Simulation summary

Calculations on Ti4CoAg (space group #123) with HSE06 yield a volume of 16.0 Å³ per atom.
With SevenNet-l3i5 (machine-learned potential), we obtain for Pb3S2Se (space group #63) (remark: doubtful: it relaxed to a cell whose proportions differ from the given one's by over 8%) a volume of 33.6 Å³ per atom.
Calculations on HfZr3Pt2 (space group #99) with LDA yield a volume of 18.8 Å³ per atom.
Calculations on LiAgSe (space group Cmme) with SCAN yield a volume of 21.4 Å³ per atom.
With rigid-ion Morse (force field), we obtain for MgZnO2 (space group P-4m2) (-1% uniaxial strain along [001]) a volume of 11.9 Å³ per atom.
With r2SCAN, we obtain for SrZn3Al4 (space group #123) a volume of 19.2 Å³ per atom.
With OFR2, we obtain for La2Pd2SnAs (space group #187) (at 2 GPa) a volume of 23.1 Å³ per atom.
Calculations on CaRhPtO6 (space group #149) with SCAN+rVV10 yield a volume of 12.6 Å³ per atom.